formula, symmetry, case, theory, remark, result
Mo1 Nb2 Se8 Ta1, "Pmm2, No. 25", "neutral Mo-on-Se antisite defect (site 4 of 4), 24-atom cell, from the pure elements", r2SCAN+rVV10, -, defect formation energy 4.13 eV
L12 AgCu3, Pm-3m, "(111) surface, 6.4 Å film", TM, doubtful: it includes the strain energy of another functional's geometry, surface energy 1.68 J/m2
La1 Mn1 N1 P1, "P4/nmm, No. 129", "La-site Ba, 1 in 8", HSE06 hybrid DFT, doubtful: the cell isn't fully relaxed, density of states within about 0.4 eV of the Fermi level 0.142 states/eV per atom; spin polarisation near the Fermi level -11.62 %; net spin moment of the cell 16.04 μB; largest spin moment on one atom 2.478 μB
MgIrZn2O6, R3, "neutral H interstitial, 40-atom cell", HSE06 hybrid DFT, "doubtful: the run may have ended in a false, metastable or unconverged electronic or spin state", density of states within about 0.4 eV of the Fermi level 0.311 states/eV per atom
SbGaS2Te, Cc, -, DFT (PBEsol), -, hole mass (harmonic mean over directions) 0.364 m_e; shear modulus (Hill average) 10.35 GPa; Young's modulus (Hill average) 25.63 GPa; Poisson's ratio (Hill average) 0.238; longitudinal speed of sound in a polycrystal 2.546 km/s
Co3 Ni8, "C2/m, No. 12", "(100) facet, 11.3 Å film", HSEsol, -, density of states within about 0.2 eV of the Fermi level 0.227 states/eV per atom; spin polarisation near the Fermi level -0.33 %; largest spin moment on one atom 2.227 μB
Hf1 O8 Ti3, "Immm, No. 71", "neutral Hf-on-Ti antisite defect (site 1 of 2), 36-atom cell", GW (G0W0 from HSE06), -, computed widest gap near the Fermi level 4.010 eV; computed gap between filled and empty levels 4.010 eV
Bi2 Ni1 Pt1, "P-3m1, No. 164", "(11-20) facet, 4.3 Å film", r2SCAN+rVV10, -, computed band gap 0.00 eV
Cs1 Hg1 Li1 Se2, "Cmme, No. 67", "Hg-site In, 1 in 6", HSE06 hybrid DFT, doubtful: it includes the strain energy of another functional's geometry, substitution energy 0.95 eV
InGaAl4Sb6, Cm, -, PET-OMAD-S (machine-learned potential), -, shear modulus (Hill average) 27.39 GPa; Young's modulus (Hill average) 69.46 GPa; Poisson's ratio (Hill average) 0.268; Vickers hardness (empirical estimate) 4.136 GPa; longitudinal speed of sound in a polycrystal 4.269 km/s; transverse speed of sound in a polycrystal 2.404 km/s
Al1 Pd2 Sr1 Zn1, "I-4m2, No. 119", "(100) facet, 6.3 Å film", OFR2, -, work function 3.65 eV
CaV2O5, Cmcm, -, DFT (PBEsol), -, volume 14.2 Å³/atom
Au1 In3 S8 Sn2, "R3m, No. 160", "neutral S vacancy (next to 3 In and 1 Sn), 28-atom cell, from the pure elements", r2SCAN meta-GGA, -, defect formation energy 1.49 eV
Cd2 O1 S1, "Cm, No. 8", "(010) facet, 5.8 Å film", DFT (PBEsol), -, computed smallest direct gap 1.258 eV
Ba1 Cu2 Si2 Sr1, "P-3m1, No. 164", "(11-20) facet, 6.1 Å film", DFT (PBEsol), -, density of states within about 0.2 eV of the Fermi level 0.744 states/eV per atom
Al1 B2, "P6/mmm, No. 191", -, r2SCAN+D3(BJ), -, computed band gap 0.00 eV
Ba1 Ge2 Mg1 Pt1, "I-4m2, No. 119", "(100) facet, 8.8 Å film", HSE03, -, computed band gap 0.00 eV
As1 Cu1 Na1 Rb1, "P2_1/m, No. 11", -, DD-r2SCANH, -, computed widest gap near the Fermi level 1.875 eV; computed gap between filled and empty levels 1.875 eV
Co1 V1, "Pm-3m, No. 221", -, PBEsol+DMFT, -, largest lasting moment of a d shell in the paramagnet 0.831 μB; largest instantaneous moment of a d shell 1.987 μB; mass enhancement of the quasiparticles 2.269
Ge1 Ni1 P3, "Cc, No. 9", "neutral B interstitial defect, 30-atom cell", vdW-DF3-opt1, -, density of states within about 0.4 eV of the Fermi level 0.317 states/eV per atom
Mn1 O4 Ti1, "P2/c, No. 13", "(001) facet, 7.3 Å film", HSE06 hybrid DFT, not the ground state, computed band gap 2.15 eV
O3 Po4 S5, "P-43m, No. 215", -, HSE06 hybrid DFT, -, computed band gap 0.55 eV
Ba7 Bi2 La1 Se4, "Pm, No. 6", close pair, r2SCAN meta-GGA, -, lattice constant a 10.34 Å; lattice constant b 10.70 Å; lattice constant c 10.45 Å; shortest distance between the two La atoms 3.571 Å
Mn2 Pd3, "I4/mmm, No. 139", "Pd-site Pt (next to 5 Mn and 9 Pd), 16.7% Pt", r2SCAN meta-GGA, "not the ground state; doubtful: the cells may differ in a second way, such as a distortion that only some of them made, so their differences needn't come from the stated change", density of states within about 0.4 eV of the Fermi level 0.361 states/eV per atom; spin polarisation near the Fermi level -24.52 %